Task: estimate the r2SCAN result for Ti3Pd2PtIn3 [P-62m] (ε = +3.6% along [0001], all other strain components zero) (remark: doubtful).
Answer: elastic strain energy 11.04 meV/atom